Simulation summary

Calculations on Ti2Pt8Zn3InGa2 (I4/mmm, tetragonal) with r²SCAN yield a V/N of 15.1 Å³/atom.

Calculations on Mg4HgPbSe4Te2 (Cm, monoclinic) (+3% biaxial strain in the (010) plane, other dimensions held) with HSE06 yield a calculated energy gap of 1.60 eV.

With PBE0-1/3, we obtain for RbCrSe2O8 (P-3, trigonal) (spins up-up-down) a net spin moment of 0.08 μ_B/atom.

Calculations on Mo4Ir2PtAg (Pmm2, orthorhombic) (+2.25% biaxial strain in the (001) plane) with r²SCAN yield a maximum distance from Mo to its first-shell neighbors of 2.856 Å and a lattice strain perpendicular to the (001) planes of -1.507 %.

With r²SCAN, we obtain for InB6As7 (R3, rhombohedral) a formation energy per atom of 0.01 eV atom⁻¹.

Calculations on PtSi2 (Pnnm, orthorhombic) with CHGNet 0.3.0 (machine-learned potential) yield a Hill shear modulus of 28.08 GPa, a Young's modulus E in the Hill approximation of 79.59 GPa, a Poisson's ratio (Hill) of 0.417, a polycrystalline P-wave velocity of 4.797 km s⁻¹, a transverse wave speed cT in a polycrystalline solid of 1.807 km s⁻¹ and a Debye temperature derived from elastic moduli of 241.4 K.

With PBEsol, we obtain for Li2GeTe3 (Imm2, orthorhombic) a formation energy per atom of -0.46 eV atom⁻¹.

Calculations on TaNbCo4Al2 (P4/mmm, tetragonal) with SevenNet-l3i5 (machine-learned potential) yield a formation energy per atom of -0.48 eV atom⁻¹.

With PBEsol, we obtain for HfVO4 (C2/m, monoclinic) (+2.4% biaxial strain in the (001) plane) a net spin moment of 0.17 μ_B/atom.

Calculations on BaSrHg2Sb2 (P-3m1, trigonal) with PBEsol yield a V/N of 30.6 Å³/atom.

Calculations on RbCoO2 (P63/mmc, hexagonal) with mBEEF yield a formation energy per atom of -1.33 eV atom⁻¹.

With LDA, we obtain for Ga2In3N5 (C2/m, monoclinic) (remark: doubtful: it includes the strain energy of another functional's geometry) a formation energy per atom of -0.27 eV atom⁻¹.